We ran HSE06 on a neutral O self-interstitial (O_i) in bismuth vanadate (BiVO4) (space group Pnna) (48-atom simulation cell) and found that its largest atomic shift in the host crystal is 0.890 Å.

When a neutral I interstitial in I (space group Cmcm) (32-atom cell) is calculated with r²SCAN+D3(BJ), the largest atomic shift in the host crystal is 1.831 Å.

When neutral N at an interstitial site (N_i) in Al5Pd (space group I4/mcm) (48-atom simulation cell) is calculated with r2SCAN, the largest atomic shift in the host crystal is 0.215 Å.

We ran r2SCAN on neutral F at an interstitial site (F_i) in ZnHgCdS3 (space group P3m1) (24-atom simulation cell) and found that its largest atomic shift in the host crystal is 0.125 Å.

We ran r2SCAN on a neutral Kr interstitial in K2BaThS4 (space group P2/m) (32-atom cell) and found that its largest atomic shift in the host crystal is 0.545 Å.

When neutral Ar at an interstitial site (Ar_i) in MnRaTeO6 (space group P312) (27-atom simulation cell) is calculated with r2SCAN, the largest atomic shift in the host crystal is 0.238 Å.

We ran r2SCAN on a neutral Hf-site vacancy (VHf) (6-fold site) in Sn2AlHf5 (space group C2/c) (32-atom simulation cell) and found that its largest atomic shift in the host crystal is 0.223 Å.

We ran r2SCAN on a neutral Sb self-interstitial (Sb_i) in In5P4Sb (space group Cm) (30-atom simulation cell) and found that its largest atomic shift in the host crystal is 2.587 Å.